Simulation summary

| compound | space group | case | functional | remark | hole effective mass (harmonic mean over directions) [m_e] |
|---|---|---|---|---|---|
| Sc2InGaSe6 | R3 | -1% biaxial strain in the (0001) plane | rVV10 | doubtful: the gap is so narrow that the bands may be inverted | 0.470 |